Calculated properties

## a-HfO2 (6.7 OH/nm²), reaction [C4H9S]* + InMe3 → Me* + [C4H9S]InMe2 (InMe3 = trimethylindium) at a full inhibitor layer of butanethiol (bound by BuSH + OH* → C4H9S* + H2O; 3.3 per nm²), less one molecule per cell,, slab cell with a surface area of 1.19 nm²
ωB97M-V//r²SCAN+rVV10 results
remark: not checked against measurements; one patch of a glass that a learned potential made
reaction energy (from the separated reactants to the separated products): 1.84 eV